First-principles data

tetragonal AuHfScZn (P4mm, #99) | PBEsol (remark: doubtful) | D(E) averaged from about 0.2 eV below to about 0.2 eV above EF: 0.856 states/eV per atom | mean magnitude of the group velocity on the Fermi surface: 2.708 10⁵ m/s